Computed values

PBE gives V_Re^0 in ReTa (Cmmm, no. 65) (32-atom simulation cell, Re-rich chemical potentials) (remark: doubtful: it includes the strain energy of another functional's geometry) a defect formation energy of 2.64 eV.
PBEsol gives GeO8Sn2Zn2 (C2/m, no. 12) (remark: doubtful) a hole mass (harmonic mean over directions) of 3.517 m_e.
PBEsol gives the (110) molybdenum surface (6.7 Å thick film) a density of states within about 0.2 eV of the Fermi level of 1.030 states/eV per atom.
r2SCAN predicts that W_Nb^0 in NbSi4W (C2/m, no. 12) (36-atom cell, μi = μi(pure element)) (remark: doubtful: it includes the strain energy of another functional's geometry) has a defect formation energy of 0.48 eV.